{"formula": "monoclinic hafnia", "case": "substitutional In on the Hf site complexed with the H interstitial, charge -1, spin 1/2, about C1 symmetry, nucleus: Hf with 7 O at 2.05 to 2.23 Å, 3.35 Å from the atom with the most spin", "xc": "DFT-HSE06", "remark": "hardly checked against measurements for such a metal; this charge is never the stable one; the orbital term is left out, and may be large; the isotropic part lacks core polarization", "principal ¹⁷⁷Hf hyperfine value (smallest in size) [MHz]": 16.2, "principal ¹⁷⁷Hf hyperfine value (middle in size) [MHz]": 18.8, "principal ¹⁷⁷Hf hyperfine value (largest in size) [MHz]": 19.0}